| formula | symmetry | system | functional | remark | highest optical phonon frequency at Γ [cm⁻¹] |
|---|---|---|---|---|---|
| In1 Pd5 Sb1 | #123 | - | PET-OMat-S (machine-learned potential) | without LO-TO splitting | 202 |
| TaZr2 | P6/mmm | - | HSE06 | without LO-TO splitting | 179 |
| NaLiAu2Pb2Te4 | P2 | -2% uniaxial strain along [100] | PBEsol | without LO-TO splitting | 267 |
| ordered Mg0.25Cd0.25Hg0.5Se | #121 | +1.6% uniaxial strain along [100], other dimensions held | PBEsol | without LO-TO splitting | 263 |